Computed values

PET-OMAD-S (machine-learned potential) gives Sr$_{2}$AuP in R3m, no. 160 a V/N of 30.3 Å³ per atom.

PET-OMat-S (machine-learned potential) gives CoAl$_{2}$ in Fm$\bar{3}$m, no. 225 a V/N of 15.1 Å³ per atom.